At the PBE level, a neutral P vacancy in Mg4P2Se (P4/mmm) (28-atom host supercell, chemical potentials taken from the elemental phases) shows a formation energy E_f of 0.14 eV.